Computed values

According to HSE06, the (100) CaO2 surface in Pna21 (14.0 Å thick film) has a CBM depth below vacuum of 1.21 eV.

At the PBEsol level, a neutral vanadium antisite on the I site (next to 1 Cd and 2 V) in a sheet of VCdI4 (supercell of 36 atoms) (remark: doubtful) shows a CBM depth below vacuum of 4.27 eV.